First-principles data

Task: estimate the HSE06 + SOC result for cubic YRhTe (#216).
Answer: intrinsic carrier conc. (T = 600 K) 7.7e+15 per cm³ and intrinsic carrier conc. (T = 900 K) 2.6e+17 per cm³

Task: estimate the r²SCAN result for tetragonal Zr2NiRuBi2 (#122) (at 300 kelvin).
Answer: median mean free path (MFP) of heat-conducting phonons 73 nm, median heat-carrier speed 2.3 km s⁻¹ and median relaxation time of heat-carrying phonons 31 ps

Q: What does r2SCAN+U give for orthorhombic LiMnO2?
A: The one-dimensional r.m.s. amplitude of vibration of lithium atoms at 298 K is 0.138 Å, the one-dimensional r.m.s. amplitude of vibration of manganese atoms at 298 K is 0.065 Å and the one-dimensional r.m.s. amplitude of vibration of oxygen atoms at 298 K is 0.081 Å.

Q: What does r²SCAN give for trigonal SrBiSbO6 (#163)?
A: The mean Sr on-site force constant is 92 N/m, the mean Bi on-site force constant is 497 N/m, the mean Sb on-site force constant is 560 N/m and the mean O on-site force constant is 203 N/m.

Task: estimate the r²SCAN result for hexagonal CaP (#187) (remark: signs depend on the cell's orientation).
Answer: piezoelectric strain coefficient d22 -4.1 pC/N

Task: estimate the HSE06 + SOC result for tetragonal Ag2CdGeS4 (#121).
Answer: thermopower S (undoped, a direction, 900 K) -649 uV/K and Seebeck tensor component S_cc at 900 K without doping -684 uV/K

Task: estimate the r2SCAN+U result for tetragonal MnRuO4 (#109).
Answer: Mn–O nearest-neighbor distance 1.90 Å and Ru–O nearest-neighbor distance 1.94 Å

Task: estimate the r2SCAN and r2SCAN+rVV10 result for cubic Cs2SeCl6 (#225).
Answer: maximum polar LO phonon wavenumber 309 1/cm

Q: What does r²SCAN give for monoclinic NaNd2RuO6 (#14)?
A: The r.m.s. amplitude of vibration of ruthenium parallel to the a axis at 298 K is 0.061 Å, the u_rms(Ru) along b at 298 K is 0.059 Å, the r.m.s. amplitude of thermal vibration of Ru along the c-axis at T = 298 K is 0.060 Å, the r.m.s. amplitude of vibration of oxygen parallel to the a axis at 298 K is 0.086 Å, the u_rms(O) along b at 298 K is 0.082 Å and the r.m.s. amplitude of thermal vibration of O along the c-axis at T = 298 K is 0.088 Å.

Q: What does r2SCAN+U and HSE06 give for NaVH3BP2O10 (C2/c) (remark: has imaginary modes)?
A: The electronic part of the relative permittivity (ε_el) is 2.71, the index of refraction (n) is 1.65, the n_max − n_min is 0.066, the normal-incidence reflectance below the band gap is 0.059, the electronic dipole polarizability is 15.2 Å³ per formula unit and the maximum polar LO phonon wavenumber is 3589 1/cm.

Q: What does r2SCAN+rVV10 give for Ba4TeSeS2 (P2/m)?
A: The one-dimensional r.m.s. amplitude of vibration of barium atoms at 0 K is 0.040 Å, the one-dimensional r.m.s. amplitude of vibration of tellurium atoms at 0 K is 0.040 Å, the one-dimensional r.m.s. amplitude of vibration of selenium atoms at 0 K is 0.047 Å and the one-dimensional r.m.s. amplitude of vibration of sulfur atoms at 0 K is 0.058 Å.

Task: estimate the HSE06 + SOC result for electrons in the conduction band of rhombohedral CsAsF6 (#148).
Answer: absolute Seebeck coefficient S(T = 300 K) at doping level N = 1e+18 cm⁻³ -462 uV/K, absolute Seebeck coefficient S(T = 300 K) at doping level N = 1e+19 cm⁻³ -268 uV/K, absolute Seebeck coefficient S(T = 300 K) at doping level N = 1e+20 cm⁻³ -102 uV/K and absolute Seebeck coefficient S(T = 300 K) at doping level N = 1e+21 cm⁻³ -24 uV/K